First-principles data

* beta-Si3N4, initial space group P63/m: vdW-DF-cx (remark: doubtful: it includes the strain energy of another functional's geometry) energy relative to the P31c structure -3.35 meV/atom
* RbLaTa2O7 [P4/mmm], +2% biaxial strain in the (110) plane: PET-OMAD-S (machine-learned potential) volume 16 Å³ per atom
* WSSe [P-6m2], -3% biaxial strain in the (0001) plane, other dimensions held: PBE+D3(BJ) lowest optical phonon at the zone centre (negative if imaginary) 32.64 cm⁻¹, mean electronic relative permittivity 12.95, long-wavelength refractive index (mean over directions) 3.599
* Al2PCl [#187]: rev-vdW-DF2 volume 30 Å³ per atom